Simulation summary

## SrPd₂(111) on CuAlS₂(103)
r2SCAN+rVV10 with HSE06 band edges results
remark: this method failed a lab check: a barrier's change between two metals on one substrate
electron barrier height: 1.86 eV
hole barrier height: 1.27 eV

## Pd₂₀Te₇(112̄0) on Ta₂O₅(110)
r2SCAN+rVV10 with HSE06 band edges results
remark: this method failed a lab check: a barrier's change between two metals on one substrate
electron barrier height: 1.86 eV
hole barrier height: 2.83 eV

## RuO₂ on Ga₂AsP(110)
r2SCAN with HSE06 band edges results
remark: this method failed a lab check: a barrier's change between two contacts on one III–V crystal; this method failed a lab check: a barrier's change between two nitrides or other such compounds on Si or Ge
electron barrier height: 0.59 eV
hole barrier height: 1.22 eV

## FeNi(101) on rhombohedral Ga₂O₃(0001)
r2SCAN+rVV10 with HSE06 band edges results
remark: this method failed a lab check: a barrier's change between two metals on one substrate
electron barrier height: 1.25 eV
hole barrier height: 3.38 eV

## ScPd₃ on ZnSe(110)
r2SCAN with HSE06 band edges results
remark: this method failed its lab check
electron barrier height: 0.60 eV
hole barrier height: 1.69 eV

## ErAu on Si(111)
r2SCAN with HSE06 band edges results
remark: this method failed its lab check; 4f levels left out
electron barrier height: 0.32 eV
hole barrier height: 0.79 eV

## Zr₅Si₃ on Si(001)
r2SCAN with HSE06 band edges results
remark: this method failed its lab check
electron barrier height: 0.28 eV
hole barrier height: 0.84 eV

## TiAl on Ge(111)
r2SCAN with HSE06 band edges results
remark: this method failed its lab check
electron barrier height: 0.50 eV
hole barrier height: 0.15 eV

## CoAl(100) on ZrS₃(001)
r2SCAN+rVV10 with HSE06 band edges results
remark: this method failed a lab check: a barrier's change between two metals on one substrate
electron barrier height: 0.25 eV
hole barrier height: 1.71 eV

## Im-3m Li(110) on Fm-3m CaF2(111)
r2SCAN+rVV10 with HSE06 band edges results
remark: this method failed a lab check: a barrier's change between two metals on one substrate
electron barrier height: 1.47 eV
hole barrier height: 8.02 eV

## Ir₂P(100) on Gd₃BiO₃(100)
r2SCAN+rVV10 with HSE06 band edges results
remark: this method failed a lab check: a barrier's change between two metals on one substrate; 4f levels left out
electron barrier height: 1.00 eV
hole barrier height: -0.38 eV

## AuCu₃ on O-terminated diamond(110)
r2SCAN with HSE06 band edges results
remark: this method failed its lab check
electron barrier height: 3.29 eV
hole barrier height: 2.01 eV

## P-6m2 ZrTe(10-10) on P-4m2 Si3Ge(110) [diamond structure (100)]
r2SCAN+rVV10 with HSE06 band edges results
remark: this method failed a lab check: a barrier's change between two metals on one substrate
electron barrier height: 0.38 eV
hole barrier height: 0.45 eV

## interface between Sn(100) and LiYF₄(101) (scheelite structure)
r2SCAN+rVV10 with HSE06 band edges results
electron barrier height: 3.82 eV

## Yb₃Ge₅ on AlAs(001)
r2SCAN with HSE06 band edges results
remark: this method failed a lab check: a barrier's change between two contacts on one III–V crystal; this method failed a lab check: a barrier's change between two nitrides or other such compounds on Si or Ge
electron barrier height: 0.56 eV
hole barrier height: 1.44 eV

## Gd₂BiO₂(101) on AlGaN₂(100) [wurtzite (11-20)]
r2SCAN+rVV10 with HSE06 band edges results
remark: this method failed a lab check: a barrier's change between two metals on one substrate; 4f levels left out
electron barrier height: 1.21 eV
hole barrier height: 3.18 eV

## WGe₂ on Ga₂AsSb(110)
r2SCAN with HSE06 band edges results
remark: this method failed a lab check: a barrier's change between two contacts on one III–V crystal; this method failed a lab check: a barrier's change between two nitrides or other such compounds on Si or Ge
electron barrier height: 0.15 eV
hole barrier height: 0.26 eV

## Ta₂Ni on GaN(0001)
r2SCAN with HSE06 band edges results
remark: this method failed its lab check
electron barrier height: 0.92 eV
hole barrier height: 2.23 eV

## Hf on CdS(0001)
r2SCAN with HSE06 band edges results
remark: this method failed a lab check: a barrier's change between two contacts on one III–V crystal; this method failed a lab check: a barrier's change between two nitrides or other such compounds on Si or Ge
electron barrier height: -0.33 eV
hole barrier height: 2.50 eV

## a-Ca₀.₉Sc₀.₁O₁.₀₅/Ge interface
r2SCAN with hybrid band edges results
remark: a learned potential made the glass; this method failed its lab check
CBO (Ca₀.₉Sc₀.₁O₁.₀₅ relative to Ge): 2.109 eV
VBO (barrier for holes): 2.244 eV

## ZrTe(101̄0) on ZrCoBi(100)
r2SCAN+rVV10 with HSE06 band edges results
remark: this method failed a lab check: a barrier's change between two metals on one substrate
electron barrier height: 0.49 eV
hole barrier height: 0.80 eV

## LiGa(110) on CuScS₂(112̄0)
r2SCAN+rVV10 with HSE06 band edges results
remark: this method failed a lab check: a barrier's change between two metals on one substrate
electron barrier height: 0.44 eV
hole barrier height: 1.41 eV

## RhSb on ZnO(0001)
r2SCAN with HSE06 band edges results
remark: this method failed its lab check
electron barrier height: -0.19 eV
hole barrier height: 2.69 eV

## IrGa on Si(110)
r2SCAN with HSE06 band edges results
remark: this method failed its lab check
electron barrier height: 0.58 eV
hole barrier height: 0.54 eV

## TiN(100) on MgB₄(001)
r2SCAN+rVV10 with HSE06 band edges results
remark: this method failed a lab check: a barrier's change between two metals on one substrate
electron barrier height: 0.89 eV
hole barrier height: -0.22 eV

## Fm-3m Pd(111) on P-3m1 SrMg2Sb2(0001)
r2SCAN+rVV10 with HSE06 band edges results
remark: this method failed a lab check: a barrier's change between two metals on one substrate
electron barrier height: 0.58 eV
hole barrier height: 0.72 eV

## Pm-3m LaSn3(110) on F-43m CdS(110)
r2SCAN+rVV10 with HSE06 band edges results
remark: this method failed a lab check: a barrier's change between two metals on one substrate
electron barrier height: 0.15 eV
hole barrier height: 1.96 eV

## TiRu on AlAs(110)
r2SCAN with HSE06 band edges results
remark: this method failed its lab check
electron barrier height: 0.89 eV
hole barrier height: 1.10 eV

## V₃B₂(110) on tetragonal HfO₂(100)
r2SCAN+rVV10 with HSE06 band edges results
remark: this method failed a lab check: a barrier's change between two metals on one substrate
electron barrier height: 1.55 eV
hole barrier height: 4.76 eV

## Sb on BeTe(110)
r2SCAN with HSE06 band edges results
remark: this method failed a lab check: a barrier's change between two contacts on one III–V crystal; this method failed a lab check: a barrier's change between two nitrides or other such compounds on Si or Ge
electron barrier height: 1.73 eV
hole barrier height: 0.68 eV

## β-MoTe₂(001) on hexagonal CdS(101̄0)
r2SCAN+rVV10 with HSE06 band edges results
remark: this method failed a lab check: a barrier's change between two metals on one substrate
electron barrier height: 0.49 eV
hole barrier height: 1.70 eV
experiment: the interface of MoTe2 with CdS (wurtzite): valence band offset = 0.9 eV (MoTe2's edge is the higher, textured CdS(0001) film on MoTe2(0001), photoemission)

## WS₂ monolayer contacted by NbN(100)
r2SCAN+rVV10 with HSE06 band edges results
remark: this method failed a lab check: a barrier's change between two contacts, against spectra
electron barrier height: 0.251 eV
hole barrier height: 1.816 eV